Within DFT (LDA), an α-In2Se3-type monolayer of Al2Se3 in its polar form (polar form with fourfold metal below and sixfold above, applied vertical field D/ε0, positive upward, atoms fixed) (remark: not checked against measurements) is found to have a computed band gap at 2 V/nm of 1.443 eV.